DFT results

When the reaction O-H* + Hf(NO3)4 → O-Hf(NO3)3* + HNO3 on methylated amorphous SiO2 (a model of SiOCH), with 2.8 Si-CH3 and 1.4 OH per nm² (1.45 nm² cell, gas at 10 Pa) is calculated with transition-state theory on HSE06-D3(BJ)//r2SCAN+rVV10 (remark: r2SCAN+rVV10 missed its lab check on sticking probabilities; one patch of a glass that a learned potential made; the saddle covers only an earlier part of the step; the slab may have a lower form), the Arrhenius parameter Ea for the rate constant from the adsorbed state at 250 °C is 0.35 eV, the log k (base 10, k in s⁻¹) for the surface reaction from the adsorbed state at 250 °C is 9.2 and the log10 of the reactive sticking probability at 250 °C is -1.9.
When the reaction N-H* + Hf(MeCp)2Me(OMe) → N-Hf(MeCp)2Me* + MeOH (Hf(MeCp)2Me(OMe) = methoxo(methyl)bis(methylcyclopentadienyl)hafnium) on non-crystalline Si3N4 with 4.3 surface NH2 and 4.3 surface NH per square nanometer (surface cell area 1.16 nm², p = 10 Pa) is calculated with transition-state theory on optB88-vdW//r2SCAN+rVV10 (remark: r2SCAN+rVV10 missed its lab check on sticking probabilities; its edge-sharing tetrahedra may be unusually reactive; one patch of a glass that a learned potential made; the slab has a lower form), the Arrhenius parameter Ea for the rate constant from the adsorbed state at 250 °C is 0.94 eV, the log k (base 10, k in s⁻¹) for the surface reaction from the adsorbed state at 250 °C is 1.7, the decadic logarithm of the reverse reaction rate constant, k in s⁻¹, at 250 °C is 10.3 and the log10 of the reactive sticking probability at 250 °C is -7.1.
When the reaction O-H* + EtI → O-C2H5* + HI (EtI = iodoethane) on a-Al2O3 with an OH site density of 7.2 sites/nm² (surface cell area 1.11 nm², p = 10 Pa) is calculated with transition-state theory on r2SCAN+rVV10 (remark: this method missed its lab check on sticking probabilities; one patch of a glass that a learned potential made; other bonds change too; the slab has a lower form), the Arrhenius parameter Ea for the rate constant from the adsorbed state at 250 °C is 0.74 eV, the lg(A/s⁻¹) for the forward reaction of the adsorbed reactant, T = 250 °C is 12.0, the log k (base 10, k in s⁻¹) for the surface reaction from the adsorbed state at 250 °C is 4.8, the decadic logarithm of the reverse reaction rate constant, k in s⁻¹, at 250 °C is 12.1 and the log10 of the reactive sticking probability at 250 °C is -6.4.
We ran transition-state theory on r2SCAN+rVV10 on the reaction HfCp(NMe2)3 → C11H22HfN3* + H* (by C-H scission; HfCp(NMe2)3 = (cyclopentadienyl)tris(dimethylamido)hafnium) at a full inhibitor layer of aniline (bound by aniline → C6H6N* + ½ H2; 1.9 per nm²) on bare Ru(0001) (1.57 nm² cell, gas at 10 Pa) (remark: not checked against measurements; with estimated vibrations) and found that its Arrhenius parameter Ea for the rate constant from the adsorbed state at 250 °C is 0.33 eV, its lg(A/s⁻¹) for the forward reaction of the adsorbed reactant, T = 250 °C is 8.4, its log k (base 10, k in s⁻¹) for the surface reaction from the adsorbed state at 250 °C is 5.2, its decadic logarithm of the reverse reaction rate constant, k in s⁻¹, at 250 °C is 4.8 and its log10 of the reactive sticking probability at 250 °C is -3.9.